Task: estimate the r2SCAN+rVV10 result for the lead fluoride PbF₄ (space group I4₁/amd, No. 141).
Answer: bulk elastic modulus 68 GPa

Task: estimate the DFT (r2SCAN) result for the radium aluminum germanide Ra₃Al₂Ge₂ (space group Immm, No. 71).
Answer: E_f -0.45 eV/atom

Task: estimate the DFT (r2SCAN) result for K₂Si₃O₇ (space group R-3m, No. 166).
Answer: D_calc 3.19 g/cm^3, energy above the lowest-energy combination of other phases 80 meV per atom and E_coh per atom 5.70 eV/atom

Q: What does DFT (r2SCAN) give for the Lu-Y-Tl compound LuYTl₂ (space group Fm-3m, No. 225)?
A: The total magnetic moment per atom is 0.00 μ_B/atom.

Task: estimate the DFT (r2SCAN) result for the Ba-Ag-Bi compound BaAgBi (space group P6₃/mmc, No. 194).
Answer: D_calc 7.50 g/cm^3, energy above the lowest-energy combination of other phases -69 meV per atom, E_coh per atom 3.19 eV/atom and Fermi-level density of states 0.00 per eV per atom

Task: estimate the DFT (r2SCAN) result for wurtzite-derived Zn₃MoN₄ (temperature: 300).
Answer: highest principal lattice thermal conductivity (LTC) at 300 K from an r2SCAN phonon BTE calculation 35.50 W/(m·K), average LTC at 300 K excluding isotope scattering, from r2SCAN Boltzmann transport calculations 34.69 W/(m·K), four-phonon scattering fraction for heat-carrying modes at 300 K from the Boltzmann transport equation with r2SCAN 7 % and Λ_50 at 300 K (phonon BTE, r2SCAN) 215.0 nm

Task: estimate the r2SCAN, from the optical spectrum result for the Sr-Pt-Cd compound Sr₂Pt₂Cd (space group Immm, No. 71).
Answer: Drude plasma energy ħω_p 4.66 eV

Task: estimate the DFT (r2SCAN) result for LuYS2 (space group R-3m).
Answer: D_calc 6.75 g/cm^3, energy above the lowest-energy combination of other phases -2 meV per atom, E_coh per atom 5.76 eV/atom and Fermi-level density of states 0.43 per eV per atom

Task: estimate the DFT (r2SCAN) result for the barium zinc oxide BaZnO₂ (space group Cmcm, No. 63).
Answer: theoretical band gap 2.82 eV

Task: estimate the DFT (r2SCAN) result for Li₂Ca₄Si₂O₉ (space group I-42m, No. 121).
Answer: D_calc 3.05 g/cm^3 and E_coh per atom 5.80 eV/atom

Task: estimate the r2SCAN+rVV10 result for Li4AgCl5 (space group R-3m).
Answer: hole effective mass in the heaviest direction 29.46 m_e, energy separation between the highest and second-highest valence bands at the VBM k-point 0.23 eV, minimum CB to CB+1 separation ΔE_min around the CBM 2.31 eV, minimum energy spacing between the highest and second-highest valence bands near the band edge 0.13 eV, absolute CBM offset between spin channels 0.00 eV and abs(E_v↑ − E_v↓) 0.00 eV

Q: What does DFT-PBE give for Ac2Cu (space group I4/mmm)?
A: The D_calc is 8.51 g/cm^3, the energy above the lowest-energy combination of other phases is 62 meV per atom, the E_coh per atom is 3.67 eV/atom and the Fermi-level density of states is 1.28 per eV per atom.

Q: What does DFT-PBEsol give for GeSb₂O₅ (space group C2/c, No. 15)?
A: The high-frequency dielectric constant ε_∞ is 3.97, the wavenumber of the lowest optical phonon at the Γ point is 23 cm⁻¹, the highest Γ-point phonon frequency including LO–TO splitting is 836 cm⁻¹ and the average polar-mode frequency ⟨ω⟩ is 100 cm⁻¹.

In the lab, BaAl2O4 (P63) shows a formation enthalpy of -557.88 kcal/mol (298 K).
Q: What does DFT-PBEsol give for the barium aluminum oxide BaAl₂O₄ (space group Cm, No. 8)?
A: The E_f is -3.02 eV/atom.

Q: What does r2SCAN+rVV10 give for BaAlGeF (space group P4/nmm, No. 129)?
A: The average volume per atom is 21.8 Å³/atom.

Q: What does r2SCAN with independent particles and G0W0's gap give for the yttrium phosphide YP₅ (space group P2₁/m, No. 11)?
A: The high-frequency dielectric constant ε_∞ in the independent-particle approximation is 10.77, the polarization anisotropy of the absorption onset is 0.37 eV and the maximum theoretical power conversion efficiency (PCE) of a solar absorber layer 500 nm thick is 13.6 %.

Experiment gives Rb3Sb (cubic) a band gap of 1.0 eV (p-type photocathode).
Q: What does hybrid DFT (HSE06) give for Na3As-type Rb₃Sb?
A: The theoretical band gap is 0.65 eV.

Task: estimate the DFT (r2SCAN) result for the hafnium bismuth sulfide Hf₂BiS (space group P-6m2, No. 187).
Answer: D_calc 12.10 g/cm^3, E_coh per atom 5.24 eV/atom and Fermi-level density of states 0.455 per eV per atom

Task: estimate the DFT-PBEsol result for the Ta-Nb compound TaNb (space group Pm-3m, No. 221).
Answer: smallest principal value of the phonon-limited resistivity tensor at 300 K 13.92 μΩ-cm, ratio of the largest to the smallest principal resistivity 1.00, ρ_ph(77 K) from Ziman's resistivity formula 2.43 μΩ-cm, temperature coefficient of resistivity (TCR) due to electron-phonon scattering at 300 K 0.35 % per K, electron momentum relaxation time at 300 K (Drude model) 4.2 fs and plasma frequency (PBEsol) 9.19 eV

Q: What does the Bethe-Salpeter equation (on r2SCAN's bands) give for elpasolite Cs₂NaSbCl₆?
A: The lowest singlet exciton binding energy from the Bethe–Salpeter equation is 0.859 eV, the energy separation from S_1 to the first bright excitonic state is 0.000 meV, the offset above S_1 of the lowest singlet exciton that is not optically dark is 0.000 meV, the first bright exciton's total oscillator strength is 2.79 per nm³, the lowest bright exciton oscillator strength for optimally polarised light is 2.8 per nm³ and the E(S_1) − E(T_1) is 1039.8 meV.

Task: estimate the DFT (r2SCAN) result for the thallium lanthanum oxide TlLaO₂ (space group R-3m, No. 166).
Answer: E_f -2.44 eV/atom

Task: estimate the r2SCAN+rVV10, with polar phonons by Feynman's polaron result for the rubidium indium bromide RbInBr₃ (space group R-3, No. 148).
Answer: Fröhlich polaron mass for electrons 0.723 m_e

Task: estimate the DFT (r2SCAN) result for TlC₄N₃ (space group R-3c, No. 167).
Answer: D_calc 3.69 g/cm^3, energy above the lowest-energy combination of other phases 383 meV per atom and E_coh per atom 5.49 eV/atom

Q: What does DFT (r2SCAN) give for CaCoGeH (space group P4/nmm)?
A: The average volume per atom is 15.0 Å³/atom.

Task: estimate the r2SCAN+rVV10 result for antiperovskite Ca3PbO (space group Pm-3m).
Answer: E_f -1.80 eV/atom

Task: estimate the hybrid DFT (HSE06) result for the lithium calcium antimonide LiCaSb (space group P-62m, No. 189).
Answer: theoretical minimum direct band gap 1.52 eV and theoretical SOC-corrected band gap 1.33 eV

Q: What does DFT (r2SCAN) give for the La-Rh-Al compound LaRh₂Al (space group R-3m, No. 166)?
A: The average volume per atom is 18.1 Å³/atom.

Q: What does PET-OMAD give for the Ca-Cd-Pb compound CaCdPb (space group P-62m, No. 189)?
A: The (∂P/∂T)_V at 300 K (MLIP) is 2.01 MPa/K.

Task: estimate the DFT-PBEsol result for IrF3 (space group R-3c).
Answer: mean relative phonon linewidth at 300 K (BTE, PBEsol) 2.3 %, smallest principal value of the PBEsol lattice thermal conductivity tensor at 300 K 22.17 W/(m·K), lattice thermal conductivity anisotropy ratio (max/min) at 300 K in PBEsol 1.5, phonon thermal conductivity κ_ph in the best heat-conducting direction at 300 K (Boltzmann transport, PBEsol functional) 33.34 W/(m·K), thermal-conductivity-weighted median phonon mean free path Λ_50 at 300 K (Boltzmann transport, PBEsol) 66.9 nm and orientation-averaged κ_ph at 300 K with all elements monoisotopic, from PBEsol Boltzmann transport 25.94 W/(m·K)

Task: estimate the DFT (r2SCAN) result for the lithium calcium scandium oxide LiCa₂ScO₄ (space group I4/mmm, No. 139).
Answer: total magnetic moment per atom 0.00 μ_B/atom

Q: What does HSE06+D3 give for HfNI (space group R-3m)?
A: The theoretical minimum direct band gap is 3.05 eV, the D_calc is 8.97 g/cm^3 and the energy above the lowest-energy combination of other phases is -102 meV per atom.

Q: What does an optimally tuned hybrid (PBE-based) give for orthorhombic Sb₂O₃ (space group Pccn, No. 56)?
A: The tuned short-range exact-exchange mixing parameter is 23.2 % and the Wannier function spread (tuning orbital) is 0.97 Å².